Calculated properties

Task: estimate the DFT (r2SCAN) result for Al4IrPtSr2 in Amm2, No. 38.
Answer: mean Bader basin volume (Sr) 20.4 Å³, mean Bader basin volume (Ir) 41.5 Å³, mean Bader basin volume (Pt) 39.5 Å³ and mean Bader basin volume (Al) 14.1 Å³

Task: estimate the DFT (r2SCAN) result for AlCu3 in Pm-3n, No. 223.
Answer: mean Bader basin volume (Cu) 13.9 Å³ and mean Bader basin volume (Al) 7.3 Å³

Q: What does DFT (r2SCAN) give for In5ZnZr6 in Cmmm, No. 65?
A: The mean Bader basin volume (Zr) is 18.2 Å³, the mean Bader basin volume (Zn) is 20.3 Å³ and the mean Bader basin volume (In) is 25.4 Å³.

Q: What does DFT (r2SCAN) give for Al4IrLa in Pmma, No. 51?
A: The mean Bader basin volume (La) is 23.0 Å³, the mean Bader basin volume (Ir) is 40.0 Å³ and the mean Bader basin volume (Al) is 13.1 Å³.

Task: estimate the DFT (r2SCAN) result for CHfMn2Si in Cmcm, No. 63.
Answer: mean Bader basin volume (Hf) 12.7 Å³, mean Bader basin volume (Mn) 11.2 Å³, mean Bader basin volume (Si) 15.3 Å³ and mean Bader basin volume (C) 12.5 Å³

Q: What does DFT (r2SCAN) give for Hf4P5Sc in R-3m, No. 166?
A: The mean Bader basin volume (Sc) is 10.5 Å³, the mean Bader basin volume (Hf) is 13.2 Å³ and the mean Bader basin volume (P) is 23.3 Å³.

Task: estimate the DFT (r2SCAN) result for GaRhSn3 in C2/m, No. 12.
Answer: mean Bader basin volume (Rh) 20.4 Å³, mean Bader basin volume (Ga) 17.6 Å³ and mean Bader basin volume (Sn) 24.3 Å³

Task: estimate the r²SCAN+rVV10 result for CaHfSb3Zn in P21/m, No. 11.
Answer: mean Bader basin volume (Ca) 14.9 Å³, mean Bader basin volume (Hf) 15.9 Å³, mean Bader basin volume (Zn) 16.6 Å³ and mean Bader basin volume (Sb) 36.5 Å³

Q: What does r²SCAN+rVV10 give for C28H24N2O2S in C2, No. 5?
A: The mean Bader basin volume (C) is 10.6 Å³, the mean Bader basin volume (H) is 6.4 Å³, the mean Bader basin volume (O) is 18.5 Å³, the mean Bader basin volume (N) is 11.0 Å³ and the mean Bader basin volume (S) is 25.5 Å³.

Q: What does DFT (r2SCAN) give for In2Rh3Zn in P4/mmm, No. 123?
A: The mean Bader basin volume (Rh) is 17.4 Å³, the mean Bader basin volume (Zn) is 11.1 Å³ and the mean Bader basin volume (In) is 14.4 Å³.

Q: What does r²SCAN+U give for Ba3In2O9Pu in P-3m1, No. 164?
A: The mean Bader basin volume (Ba) is 23.2 Å³, the mean Bader basin volume (In) is 11.1 Å³, the mean Bader basin volume (Pu) is 13.3 Å³ and the mean Bader basin volume (O) is 13.9 Å³.

Task: estimate the DFT (r2SCAN) result for Ag3La2Y in P4/mmm, No. 123.
Answer: mean Bader basin volume (La) 25.0 Å³, mean Bader basin volume (Y) 17.3 Å³ and mean Bader basin volume (Ag) 30.3 Å³

Q: What does r²SCAN+U+rVV10 give for CrI3 in C2/m, No. 12?
A: The mean Bader basin volume (Cr) is 11.6 Å³ and the mean Bader basin volume (I) is 42.2 Å³.

Task: estimate the DFT (r2SCAN) result for Lu3C2H in Immm, No. 71.
Answer: mean Bader basin volume (Lu) 14.0 Å³, mean Bader basin volume (C) 18.3 Å³ and mean Bader basin volume (H) 10.6 Å³

Task: estimate the r²SCAN+rVV10 result for Cs4HTeBr in I4mm.
Answer: mean Bader basin volume (Cs) 41.2 Å³, mean Bader basin volume (H) 15.8 Å³, mean Bader basin volume (Te) 65.0 Å³ and mean Bader basin volume (Br) 51.5 Å³

Task: estimate the DFT (r2SCAN) result for B2BaMg2O6 in P-1, No. 2.
Answer: mean Bader basin volume (Ba) 25.0 Å³, mean Bader basin volume (Mg) 5.2 Å³, mean Bader basin volume (B) 1.6 Å³ and mean Bader basin volume (O) 18.6 Å³

Task: estimate the DFT (r2SCAN) result for ordered LaIn0.8Al0.2 in P4/mmm, No. 123.
Answer: mean Bader basin volume (La) 26.2 Å³, mean Bader basin volume (In) 35.2 Å³ and mean Bader basin volume (Al) 31.4 Å³

Q: What does DFT (r2SCAN) give for Au2La3Rh7 in R-3m, No. 166?
A: The mean Bader basin volume (La) is 19.9 Å³, the mean Bader basin volume (Rh) is 18.0 Å³ and the mean Bader basin volume (Au) is 19.4 Å³.

Q: What does DFT (r2SCAN) give for MgPt6Zr in P4/mmm, No. 123?
A: The mean Bader basin volume (Mg) is 5.0 Å³, the mean Bader basin volume (Zr) is 11.2 Å³ and the mean Bader basin volume (Pt) is 18.2 Å³.

Q: What does DFT (r2SCAN) give for AlSe4Y5 in I4/m, No. 87?
A: The mean Bader basin volume (Y) is 16.7 Å³, the mean Bader basin volume (Al) is 35.2 Å³ and the mean Bader basin volume (Se) is 32.2 Å³.

Task: estimate the DFT (r2SCAN) result for NbSe4Ta2 in C2/m, No. 12.
Answer: mean Bader basin volume (Ta) 14.6 Å³, mean Bader basin volume (Nb) 15.6 Å³ and mean Bader basin volume (Se) 24.2 Å³

Task: estimate the r²SCAN+rVV10 result for Br4CaNaTl in Imma, No. 74.
Answer: mean Bader basin volume (Na) 10.5 Å³, mean Bader basin volume (Tl) 33.0 Å³, mean Bader basin volume (Ca) 13.9 Å³ and mean Bader basin volume (Br) 43.3 Å³

Task: estimate the r²SCAN+U+rVV10 result for Ca3Cl12CsCu4 in R32, No. 155.
Answer: mean Bader basin volume (Cs) 38.7 Å³, mean Bader basin volume (Ca) 13.1 Å³, mean Bader basin volume (Cu) 17.7 Å³ and mean Bader basin volume (Cl) 34.2 Å³

Task: estimate the r²SCAN+rVV10 result for C24H24Cl2N8O4Pt in P-1, No. 2.
Answer: mean Bader basin volume (Pt) 19.6 Å³, mean Bader basin volume (C) 9.5 Å³, mean Bader basin volume (O) 17.8 Å³, mean Bader basin volume (N) 14.4 Å³, mean Bader basin volume (H) 4.6 Å³ and mean Bader basin volume (Cl) 35.5 Å³